First-principles data

compound; symmetry; system; method; remark; result
4H-carborundum; P6₃mc; defect pair of a C vacancy defect and Ge incorporated on the Si sublattice, 4H polytype, charge +1, spin 1/2, on the hexagonal site of Si and the quasi-cubic site of C, about Cs symmetry, nucleus: C with 3 Si at 1.87 to 1.88 Å and 1 Ge at 1.95 Å, 3.75 Å from the atom with the most spin, mean of 2 alike; r²SCAN on HSE06 geometries; in a test radical the isotropic part was over 25% off the all-electron value; "A_iso(¹³C) 26.9 MHz; dipolar ¹³C hyperfine coupling constant T (A∥ = a_iso + 2T) 4.24 MHz"
carbon; Fd3̄m; C interstitial, charge +1, spin 1/2, about D2 symmetry, nucleus: C with 4 C at 1.51 to 1.55 Å, 2.19 Å from the atom with the most spin, mean of 4 alike; PBEsol on HSE06 geometries; -; "A_iso(¹³C) 9.95 MHz; dipolar ¹³C hyperfine coupling constant T (A∥ = a_iso + 2T) 1.05 MHz; Voronoi atomic spin population ρ 0.005 electrons"